Task: estimate the DFT (r2SCAN) result for RhNbO4 [I41md] (at 600 K).
Answer: median free path (heat carriers) 20 nm, median speed (heat carriers) 3.6 km/s and median lifetime (heat carriers) 4.2 ps

Q: What does DFT (r2SCAN) give for clinobarylite (BaBe<sub>2</sub>Si<sub>2</sub>O<sub>7</sub>) (at 600 K)?
A: The median free path (heat carriers) is 3.9 nm, the median speed (heat carriers) is 2.7 km/s and the median lifetime (heat carriers) is 2.1 ps.

Q: What does r2SCAN+U give for Zn<sub>2</sub>Ni<sub>3</sub>O<sub>8</sub> [P6<sub>3</sub>mc] (at 600 K)?
A: The median free path (heat carriers) is 30 nm, the median speed (heat carriers) is 3.4 km/s and the median lifetime (heat carriers) is 8.4 ps.

Task: estimate the r2SCAN+rVV10 result for Ca3As2P [P-62m] (at 600 K).
Answer: median free path (heat carriers) 20 nm, median speed (heat carriers) 3.0 km/s and median lifetime (heat carriers) 6.2 ps